Simulation summary

Compound & Space group & Case & Theory & Theoretical largest E_g near the Fermi energy [eV] & Theoretical ε(lowest unoccupied) − ε(highest occupied) [eV] \\
\hline
Ge3N4 & I41/amd & Pt substituting for Ge (6-fold site), 1 in 12 & N12-SX & 3.257 & 3.257 \\